Computed values

NbS (niobium monosulfide) (No. 187) by LDA (remark: doubtful: it includes the strain energy of another functional's geometry) -> formation energy per atom -1.25 eV atom⁻¹
KLaHf2O6 (P4/mmm) by PBEsol -> formation energy per atom -3.40 eV atom⁻¹